## CuO (P4$_{2}$/mmc)
PBE results
bulk modulus K: 144 GPa

## LuRu$_{2}$C$_{2}$ (P$\bar{3}$m1)
r2SCAN results
bulk modulus K: 225 GPa

## LiNpCu$_{2}$P$_{2}$ (P$\bar{3}$m1)
r2SCAN results
bulk modulus K: 94 GPa

## Ni4B3 (Pnma)
r2SCAN results
bulk modulus K: 277 GPa

## TaNb$_{2}$Au$_{2}$ (I4/mmm), NM calculation
r2SCAN results
bulk modulus K: 194 GPa

## SiN (Cmc2$_{1}$)
PBE results
bulk modulus K: 164 GPa

## Pd$_{4}$Ge (I4/m)
PBE results
bulk modulus K: 153 GPa

## Ni$_{3}$Pt$_{3}$GeSi$_{2}$ (P$\bar{6}$2m)
r2SCAN results
bulk modulus K: 216 GPa

## orthorhombic NiGe (Pnma)
r2SCAN results
bulk modulus K: 149 GPa

## TcP (Pnma)
r2SCAN results
bulk modulus K: 235 GPa

## TiW$_{5}$C$_{6}$ (R$\bar{3}$m)
r2SCAN results
bulk modulus K: 378 GPa

## TmPt$_{2}$B (P6$_{2}$22)
PBE results
bulk modulus K: 167 GPa

## BaPtAs (P6$_{3}$/mmc)
r2SCAN results
bulk modulus K: 75 GPa

## ErRuSn (P$\bar{6}$2m)
PBE results
bulk modulus K: 108 GPa

## CsKSe (F$\bar{4}$3m)
r2SCAN+rVV10 results
bulk modulus K: 16 GPa

## HoScO$_{2}$Cl$_{2}$ (P2$_{1}$/m)
r2SCAN+rVV10 results
bulk modulus K: 47 GPa

## Li$_{2}$Ir (P6$_{3}$/mmc)
r2SCAN results
bulk modulus K: 76 GPa

## Na2VIO7 (P-1)
r2SCAN+U results
bulk modulus K: 45 GPa

## BiVO4 (P21/m)
r2SCAN results
bulk modulus K: 36 GPa
experimental value: BiVO4 (C2/c): bulk modulus 150 GPa

## AgBiPo$_{2}$ (Pnma)
r2SCAN+rVV10 results
bulk modulus K: 49 GPa

## GdPt$_{8}$ (R$\bar{3}$m)
PBE results
bulk modulus K: 185 GPa

## Gd$_{2}$NbB$_{6}$ (P6/mmm)
PBE results
bulk modulus K: 192 GPa

## LaAu$_{2}$Al$_{2}$ (P4/nmm)
r2SCAN results
bulk modulus K: 103 GPa

## V$_{2}$CN (R$\bar{3}$m), NM calculation
r2SCAN results
bulk modulus K: 323 GPa